First-principles data

HSE06+SOC run on Sn₂O(CN₂) (Pccn), holes finished: thermoelectric power at 300 K and a carrier density of 1e+18 cm⁻³ = 433 uV/K, thermoelectric power at 300 K and a carrier density of 1e+19 cm⁻³ = 240 uV/K, thermoelectric power at 300 K and a carrier density of 1e+20 cm⁻³ = 86 uV/K, thermoelectric power at 300 K and a carrier density of 1e+21 cm⁻³ = 24 uV/K
r2SCAN+U run on MnScIrO₆ (P3̄1c), 600 K finished: cutoff frequency for 50% of the phonon heat transport = 85 cm⁻¹, cutoff frequency for 90% of the phonon heat transport = 247 cm⁻¹
HSE06+SOC run on AgHg2InS4 (I-42m), holes finished: thermoelectric power at 300 K and a carrier density of 1e+18 cm⁻³ = 518 uV/K, thermoelectric power at 300 K and a carrier density of 1e+19 cm⁻³ = 328 uV/K, thermoelectric power at 300 K and a carrier density of 1e+20 cm⁻³ = 172 uV/K, thermoelectric power at 300 K and a carrier density of 1e+21 cm⁻³ = 62 uV/K
DFT (r2SCAN) run on Y₃O₃S (R3̄), 600 K finished: lattice contribution to the thermal conductivity along a within one grain of size 100 nm = 4.8 W m-1 K-1, lattice thermal conductivity along the b axis within a single 100 nm grain = 4.8 W m-1 K-1, lattice thermal conductivity along the c axis within a single 100 nm grain = 2.6 W m-1 K-1